Computed values

The point defect V_Zn (q = 0) (6-fold site) in MgO₈Sn₂Zn₃ (space group C2/m) (28-atom supercell, elemental reference states) was studied in MACE-MPA-0+D3(BJ) (machine-learned potential), where its energy of formation equals 5.18 eV.
Within r²SCAN, the point defect Cl_In (q = 0) in Cl₃InMg (space group Pm3̄m) (40-atom supercell, elemental reference states) (remark: doubtful: the cell's symmetry or starting geometry may have kept it from a lower structure) is found to have an energy of formation of 3.54 eV.
Within HSE, a neutral P interstitial in CaPt3P (space group I4mm) (25-atom cell, from the pure elements) (remark: doubtful: it includes the strain energy of another functional's geometry) is found to have an energy of formation of 1.74 eV.
Within PET-OMAD-S (machine-learned potential), the point defect Alᵢ (q = 0) in Al₄Ca₂IrPt₃ (space group P4̄m2) (30-atom supercell, elemental reference states) is found to have an energy of formation of 1.92 eV.
The point defect V_Te (q = 0) (site 3 of 3) in a sheet of Ta₂Te₃ (30-atom simulation cell, Ta-rich chemical potentials) was studied in r2SCAN+SOC (remark: doubtful: it includes the strain energy of another functional's geometry), where its energy of formation equals 2.17 eV.
The point defect V_La (q = 0) in CsCl-type InLa (32-atom simulation cell, In-rich chemical potentials) was studied in SevenNet-0 (machine-learned potential), where its energy of formation equals 0.30 eV.
Within GGA-PBEsol, the point defect Heᵢ (q = 0) in CuLuO₂ (space group P6₃/mmc) (32-atom supercell, elemental reference states) is found to have an energy of formation of 0.64 eV.
Within r2SCAN+D3(BJ), the point defect V_P (q = 0) (site 4 of 6) in Al₂InP₃ (space group P3m1) (48-atom supercell, elemental reference states) (remark: doubtful) is found to have an energy of formation of 2.74 eV.
Within PET-OMat-S+D3(BJ) (machine-learned potential), the point defect Ga_In (q = 0) (site 2 of 2) in As₃GaIn₂ (space group P2₁) (24-atom supercell, elemental reference states) is found to have an energy of formation of -0.20 eV.
The point defect Cd_Mg (q = 0) in CdMgO₄Zn₂ (space group P2/m) (32-atom supercell, elemental reference states) was studied in MACE-MPA-0+D3(BJ) (machine-learned potential), where its energy of formation equals 3.37 eV.
The point defect Cdᵢ (q = 0) in cadmium polonide (space group F4̄3m) (32-atom simulation cell, Cd-rich chemical potentials) was studied in HSE (remark: doubtful: it includes the strain energy of another functional's geometry), where its energy of formation equals 1.25 eV.
A neutral In vacancy (next to 4 P) in In3Ga4P3As4 (space group R3m) (42-atom cell, from the pure elements) was studied in LDA (remark: doubtful: it includes the strain energy of another functional's geometry), where its energy of formation equals 4.09 eV.